formula; symmetry; system; theory; remark; result
2H-MoS2; P63/mmc; vacancy of Mo next to a vacancy of S; HSE; v_Mo–v_S(-3) may not be converged; "transition level above valence band (-2/-3) 1.38 eV; transition level below conduction band (-2/-3) 0.05 eV"
Mg2VN3; Cmc21; V on Mg's site; DD-RSH-CAM; -; "transition level above valence band (+3/+2) 0.42 eV; transition level below conduction band (+3/+2) 3.33 eV; transition level above valence band (+2/+1) 1.50 eV; transition level below conduction band (+2/+1) 2.25 eV; transition level above valence band (+1/0) 2.59 eV; transition level below conduction band (+1/0) 1.16 eV"
low clinoenstatite MgSiO₃; -; Si self-interstitial (Siᵢ); r²SCAN with HSE06 band edges; further charges may be stable; "transition level above valence band (+4/+2) 2.91 eV; transition level below conduction band (+4/+2) 3.81 eV; transition level above valence band (+2/0) 4.53 eV; transition level below conduction band (+2/0) 2.19 eV"
monoclinic ZrO₂; -; Ti at the Zr position adjacent to Mg at the Zr position (Ti_{Zr}–Mg_{Zr}); PBE0; the host may rearrange around Mg_Zr–Ti_Zr(+1); transition level above valence band (+1/0) 0.74 eV